| compound | theory | result |
|---|---|---|
| S-site Re in free-standing 2H-MoS2 single layer | rev-vdW-DF2 | most stable charge state for E_F at midgap 0.00 e |
| an adatom of Br on free-standing monolayer 2H-WSe2 | rev-vdW-DF2 | most stable charge state for E_F at midgap -1 e |
| Te on S's site in free-standing monolayer 2H-WS2 | HSE06 | most stable charge state for E_F at midgap 0.00 e; only stable charge state q 0.00 e |